Simulation summary

r2SCAN run on amorphous phase of In-Ga-Zn-O with 3:1:2 cation stoichiometry, O atom (bonded to 3 In and 1 Zn; 3.17 Å from the defect) at an O vacancy holding one H (charge +1; as H on metal; the missing O was bonded to 4 In; nearest metals In at 2.1 Å, In at 2.3 Å, In at 2.3 Å, In at 2.5 Å and Ga at 3.5 Å) (remark: such values missed their lab check; a learned potential made the glass) finished: ¹⁷O quadrupole coupling constant (C_Q) = -1.94 MHz, quadrupolar asymmetry parameter ηQ = 0.61
r2SCAN run on amorphous In-Ga-Zn oxide (In:Ga:Zn = 4:1:1), O atom (bonded to 3 In and 1 Ga; 2.79 Å from the defect) at an O vacancy holding one H (charge +1; as H on metal; the missing O was bonded to 4 In; nearest metals In at 2.0 Å, In at 2.3 Å, In at 2.6 Å, In at 2.6 Å and In at 3.5 Å) (remark: such values missed their lab check; a learned potential made the glass) finished: ¹⁷O quadrupole coupling constant (C_Q) = 4.02 MHz, quadrupolar asymmetry parameter ηQ = 0.56